DFT results

YCo$_3$ in contact with β-Ga$_2$O$_3$($\bar{2}$01) by r²SCAN → interfacial energy γ -3.84 J m-2
W5Si3 on Si(111), with segregated Sc by r2SCAN with HSE06 band edges (remark: this method failed its lab check) → electron Schottky barrier 0.24 eV, hole Schottky barrier 0.88 eV
Fd-3m HfW2(110) on Pnnm FeP2(010) by r2SCAN+rVV10 → d$_{min}$ (film–substrate) 2.30 Å, potential step due to the interface dipole -0.98 eV
silicon with an a-MgSiO$_3$ overlayer by dielectric-dependent PBE0 (remark: a learned potential made the glass; this method failed its lab check) → computed insulator band gap 7.861 eV